rock-salt indium(II) telluride, -3.6% (001) biaxial strain
functional: PBEsol
remark: doubtful
mean Fermi velocity ⟨vF⟩: 11.29 10⁵ m/s

MoCoSi [F4̄3m, cubic]
functional: LDA
remark: doubtful
cell volume per atom: 14 Å^3/atom